At the DFT-PBEsol level, the (001) surface of ZrSnO4 (I41/amd) (6.9 Å film) shows a work function of 6.73 eV.